monoclinic HfO2 (-111) surface after fluorination (18.3 × 10¹⁴ F atoms/cm²), F atom (bonded to C, and to Hf of the surface) of intact adsorbed CHF3, adsorbate coverage of 0.76 per nm² by PBEsol ΔSCF on r2SCAN+rVV10 geometries (remark: its lab check passed, but had no case like this; the surface is metastable, as it has a lower form) → core-level F 1s binding energy (from the vacuum level of the adsorbate-free surface, calibrated to one measured line) 694.05 eV